Calculated properties

We ran PET-OMAD-S+D3(BJ) (machine-learned potential) on Y2Al3In3N8 (R-3m) and found that its B_0 is 199 GPa.
When MgZnSi2O6 (Cm) is calculated with MACE-MPA-0 (machine-learned potential), the B_0 is 152 GPa.
When RuFe2Ni (P4/mmm) is calculated with DFT (PBE), the B_0 is 142 GPa.
When AgHf2N3 (R-3m) is calculated with DFT (PBEsol), the B_0 is 189 GPa.
Experiment gives CoAl (Pm-3m) a bulk modulus of 162 GPa (CsCl type). When B2 CoAl (Pm-3m) is calculated with EAM (force field), the B_0 is 131 GPa.
We ran PET-MAD-S 1.6 (machine-learned potential) on Mg2AgAu (P4/mmm) and found that its B_0 is 78 GPa.
When Mn2IrPt (C2/m) is calculated with PET-OMat-S (machine-learned potential) (remark: not the ground state), the B_0 is 262 GPa.
When YScIn2N4 (Cm) is calculated with SevenNet-0 (machine-learned potential), the B_0 is 156 GPa.